First-principles data

Compound  Space group  Functional  Distance to the next valence band of its spin [eV]
AuCrGeSe3  Cmcm  r2SCAN  0.16
CsNiGaF6  Imma  r2SCAN+U  0.09
MnSbO4  Cmmm  r2SCAN+U  0.45
PbOsF6  P-1  r2SCAN  0.57